Crystal, Space group, Case, Functional, Remark, Result, observed
rhombohedral gallium carbide (Ga4C3), R-3m, -1.6% isotropic strain within the (0001) plane, HISS, -, average volume per atom 11.8 Å³ per atom, -
tetragonal Ti-Cu-Ga compound TiCuGa2, P4/mmm, -, PBEsol+DMFT, -, computed band gap 0.00 eV, -
orthorhombic BrCl3K2O2Os, Fmm2, -, HSE06, -, average volume per atom 26.0 Å³ per atom, -
orthorhombic Cd5Hg2S6Se, Imm2, "ε = +2% along [100], all other strain components zero", r2SCAN, -, computed band gap 0.67 eV, -
orthorhombic CaCoOS, Cmc21, shear strain of +4.5% between the [010] and [100] directions, PBEsol, -, total magnetic moment per atom 0.00 μB/atom, -
L10 NiPd, P4/mmm, -, HISS, doubtful: it relaxed to a cell whose proportions differ from the given one's by over 8%, total magnetic moment per atom 0.82 μB/atom, -
orthorhombic Y-Pd-Sn compound Y2PdSn, Amm2, -, MACE-MPA-0 (machine-learned potential), -, GH 24.45 GPa; Hill Young's modulus EH 64.67 GPa; Poisson's ratio (Hill) 0.323; isotropic aggregate VP 3.769 km s⁻¹; vt (polycrystal) 1.929 km s⁻¹; θD from the mean sound velocity 218.7 K, -
tetragonal Mo-V-Ir compound MoVIr2, P4/mmm, -, PBEsol, -, "lowest zone-center optical phonon frequency (negative if imaginary) 93.93 cm^-1; ρab (phonon-limited, 300 K) 14.32 μΩ cm; phonon contribution to the c-axis resistivity at 300 K 20.13 μΩ cm; electron-phonon mass enhancement parameter λ 0.768; electronic mean free path at T = 300 K 4.878 nm", -
SnCGeSi5, Pmm2, +2.25% shear strain between [001] and [010], mBEEF, -, electronic density of states near the Fermi level (within about 0.2 eV) 0.056 states/eV per atom; strain energy 2.483 meV atom⁻¹; shear stress component 1.865 GPa, -
AlSn3Cu2, Fmm2, -3.6% uniaxial strain along [010], BEEF-vdW, -, average volume per atom 20.1 Å³ per atom, -
orthorhombic cesium silver bromide (CsAg2Br3), Immm, -, r2SCAN, -, CBM effective mass 0.30 m_0, -
tetragonal C5Si4Ti, I-4, -, HSE06, -, computed band gap 2.74 eV, -
Ni2Al3, I4/mmm, -, RPA@PBEsol, doubtful: it includes the strain energy of another functional's geometry, heat of formation -0.47 eV atom⁻¹, "Ni2Al3 (P-3m1): formation enthalpy -67.5 kcal/mol, or -0.585 eV/atom (298 K)"
HgSnSe, P3m1, -, HSEsol, -, computed band gap 0.00 eV, -
rhombohedral Cd4SSe2Te, R3m, -, SOGGA11, -, computed band gap 0.00 eV, -
cubic Ti-Pt-Cu-In compound TiPtCuIn, F-43m, -, PBEsol, -, stiffness matrix element C44 82.24 GPa; Poisson's ratio (Hill) 0.414, -
cubic Zn-Al compound Zn3Al, Pm-3m, -, HSE06, -, bulk modulus 73 GPa, -
VHfWC3, P-3m1, -, HSE06, -, computed band gap 0.00 eV, -
Pd3PtAg4, C222, -, RPA@r2SCAN, -, heat of formation -0.05 eV atom⁻¹, -
orthorhombic Pb2SSe3Sn2, Pmm2, +0.75% strain applied along the [010] axis, r2SCAN+SOC, -, strain energy 0.556 meV atom⁻¹; uniaxial stress σ (positive in tension) 0.851 GPa, -
Ti2Ge, I4/mcm, -, HSE06, -, electronic density of states near the Fermi level (within about 0.2 eV) 0.331 states/eV per atom, -
cubic perovskite KTO, -, shear strain of +3.6% between the [001] and [110] directions, SevenNet-0 (machine-learned potential), -, strain energy 4.691 meV atom⁻¹; shear stress component 3.210 GPa, -
La2Cu2Al5Ga, Amm2, -, MACE-MPA-0 (machine-learned potential), -, average volume per atom 19.7 Å³ per atom, -
CuHfP2, P4/nmm, -, MACE-MPA-0 (machine-learned potential), -, average volume per atom 15.1 Å³ per atom, -